Calculated properties

Formula  Symmetry  Theory  Formation energy from the elements [eV atom⁻¹]
CsBiCdI6  P312  r2SCAN+rVV10  -0.83
BaPdPt  Imma  r2SCAN  -0.77
GdRh2B2C  I4/mmm  r2SCAN  -0.66
Al₃Ni₂Zr  P6/mmm, No. 191  r2SCAN  -0.62